Calculations on a complex of interstitial O and Zr at the Hf position in o-HfO2 in Pca21 (charge +1, spin 1/2, about C1 symmetry, nucleus: O with 1 O at 1.31 Å, 1 Zr at 2.16 Å and 2 Hf at 2.19 to 2.84 Å, part of the defect, 1.31 Å from the atom with the most spin) with PBEsol on HSE06 geometries (remark: this charge is never the stable one; the electron may be partly the host's own) yield a ¹⁷O isotropic hyperfine coupling constant of -12.6 MHz, an axial component of the ¹⁷O hyperfine tensor, (A∥ − A_iso)/2 of -51.0 MHz, an eQV_zz/h at the ¹⁷O nucleus of -13.9 MHz and an atomic spin population (Voronoi partitioning) of 0.293 electrons.